First-principles data

At the r2SCAN level, vaterite-type YBO3 [C2/c] shows a static dielectric constant ε0 of 11.5.

According to r2SCAN and HSE06, hexagonal BaTcO3 has a static dielectric constant ε0 of 19.9.

At the r2SCAN+U and HSE06 level, La2CoRuO6 [P21/c] shows a static dielectric constant ε0 of 21.3.

At the r2SCAN level, SrAg2GeS4 [No. 23] shows a static dielectric constant ε0 of 13.0.

According to r2SCAN and r2SCAN+rVV10, GeNF [No. 36] has a static dielectric constant ε0 of 6.8.

At the r2SCAN+U and HSE06 level, potassium sodium nickel fluoride (K2NaNiF6) [No. 139] shows a static dielectric constant ε0 of 6.2.

When LuNbO4 (C2/c) is measured, the static permittivity is 17.4 (ceramic, microwave frequency (GHz)). According to r2SCAN, scheelite LuNbO4 [I41/a] has a static dielectric constant ε0 of 20.4.

According to r2SCAN and r2SCAN+rVV10, TlC6OF5 [No. 2] has a static dielectric constant ε0 of 5.1.

At the r2SCAN and r2SCAN+rVV10 level, ordered Cd0.2Zn0.8Te0.8S0.2 [No. 44] shows a static dielectric constant ε0 of 10.3.

At the r2SCAN level, RbAlSiO4 [Pna21] shows a static dielectric constant ε0 of 7.2.

At the r2SCAN level, LaMo2O7F [P2/c] shows a static dielectric constant ε0 of 14.5.

At the r2SCAN+U and HSE06 level, yttrium chromate(V) [No. 98] shows a static dielectric constant ε0 of 13.6.